According to GGA-PBEsol, alpha-magnesium (+3% biaxial strain in (0001), no Poisson relaxation) (remark: doubtful) has a density of states N(E) averaged over approximately E_F ± 0.2 eV of 0.403 states/eV per atom and a total energy per atom referenced to zero strain of 9.161 meV/atom.
At the GGA-PBEsol level, Sc4SeTe2 in No. 166 (biaxially strained by -0.5% in the (11-20) plane) shows a density of states N(E) averaged over approximately E_F ± 0.2 eV of 1.038 states/eV per atom, a total energy per atom referenced to zero strain of 0.545 meV/atom and a half-trace of the in-plane stress tensor (compression negative) of -0.691 GPa.
At the PBEsol+SOC level, intermetallic CeAgAuGa2 in No. 129 shows a density of states N(E) averaged over approximately E_F ± 0.2 eV of 1.962 states/eV per atom, a highest spin moment of any atom of 0.594 μB and a maximum magnitude of the site-projected orbital moment of 0.662 μB.
According to GGA-PBEsol, intermetallic NbWCo4 in No. 216 has a density of states N(E) averaged over approximately E_F ± 0.2 eV of 1.690 states/eV per atom, a DOS spin polarization near E_F of -7.24 % and a highest spin moment of any atom of 0.198 μB.
According to r²SCAN, Mn5Ga2C3 (manganese gallium carbide) in No. 166 has a density of states N(E) averaged over approximately E_F ± 0.2 eV of 0.440 states/eV per atom, a DOS spin polarization near E_F of -36.19 % and a highest spin moment of any atom of 2.590 μB.
At the SCAN level, Ti2V2Si2C in Cm (at 12 GPa) shows a density of states N(E) averaged over approximately E_F ± 0.2 eV of 0.580 states/eV per atom.
According to GGA-PBEsol, Hf2PdN (hafnium palladium nitride) in No. 63 (uniaxial strain ∥ [100]: +3%) has a density of states N(E) averaged over approximately E_F ± 0.2 eV of 0.633 states/eV per atom, a total energy per atom referenced to zero strain of 8.648 meV/atom and a σ_uniaxial (tensile > 0) of 6.333 GPa.
At the r2SCAN+SOC level, intermetallic Li4IrAuIn2 in No. 187 (remark: doubtful) shows a density of states N(E) averaged over approximately E_F ± 0.2 eV of 0.372 states/eV per atom.
At the MS-B86bl level, RuCuAl4 in C2/m (+3% uniaxial strain along [100], other dimensions held) shows a density of states N(E) averaged over approximately E_F ± 0.2 eV of 0.235 states/eV per atom.
According to DFT-LDA, intermetallic Y2AuPt3 in No. 99 (constrained to the Y2AuAg3 lattice) (remark: doubtful) has a density of states N(E) averaged over approximately E_F ± 0.2 eV of 0.458 states/eV per atom.
At the r²SCAN level, intermetallic IrNiPd4 in No. 38 shows a density of states N(E) averaged over approximately E_F ± 0.2 eV of 1.063 states/eV per atom, a DOS spin polarization near E_F of -25.32 % and a highest spin moment of any atom of 1.180 μB.
At the WC level, intermetallic CaPt2AlSn in No. 129 (uniaxial strain ∥ [110]: +2%) shows a density of states N(E) averaged over approximately E_F ± 0.2 eV of 0.550 states/eV per atom.
According to DFT-LDA, intermetallic HfNi4Hg in No. 216 has a density of states N(E) averaged over approximately E_F ± 0.2 eV of 0.665 states/eV per atom.
According to GGA-PBEsol, cubic BaNbO3 has a density of states N(E) averaged over approximately E_F ± 0.2 eV of 0.246 states/eV per atom.
At the WC level, a sheet of TiCl3 (+4% uniaxial strain along a shortest lattice vector, other dimensions held) shows a density of states N(E) averaged over approximately E_F ± 0.2 eV of 0.946 states/eV per atom, a DOS spin polarization near E_F of 100 % and a highest spin moment of any atom of 0.792 μB.
According to WC, V4Zn4Co in I4/mmm has a density of states N(E) averaged over approximately E_F ± 0.2 eV of 0.693 states/eV per atom.